Calculated properties

Within HSE06 on r²SCAN geometries, an O atom (bonded to 1 Ga and 2 Zn at 1.83 to 1.93 Å) in amorphous InGaZnO4 (defect-free, quenched sample 6) (remark: such values missed their lab check; a learned potential made the glass) is found to have an oxygen-17 quadrupolar coupling C_Q of 2.85 MHz.
An O atom (bonded to 1 In and 3 Ga; 3.91 Å from the defect) at an O vacancy holding two H (charge 0; as two H on metals; the missing O was bonded to 1 In, 2 Ga and 1 Zn; nearest metals Zn at 1.9 Å, Ga at 2.0 Å, In at 2.2 Å, Ga at 3.0 Å and Ga at 3.2 Å) in amorphous In-Ga-Zn oxide (In:Ga:Zn = 1:2:1) was studied in r2SCAN (remark: such values missed their lab check; a learned potential made the glass; includes a lasting rearrangement of the glass), where its oxygen-17 quadrupolar coupling C_Q equals 4.33 MHz and its electric field gradient asymmetry parameter equals 0.09.
Within r²SCAN with semicore states, an O atom (bonded to 3 In and 1 Ga at 1.93 to 2.29 Å) (the higher in coupling of 2 such) in amorphous ternary oxide containing indium and gallium in a mole ratio of 2 to 1 (pristine structure from quench run 2) (remark: such values missed their lab check; a learned potential made the glass) is found to have an oxygen-17 quadrupolar coupling C_Q of 1.89 MHz.
Within r2SCAN, an O atom (bonded to 3 In and 1 Zn at 2.00 to 2.19 Å) in amorphous In-Ga-Zn oxide (In:Ga:Zn = 2:1:3) (defect-free, quenched sample 1) (remark: such values missed their lab check; a learned potential made the glass) is found to have an oxygen-17 quadrupolar coupling C_Q of 1.90 MHz and an electric field gradient asymmetry parameter of 0.18.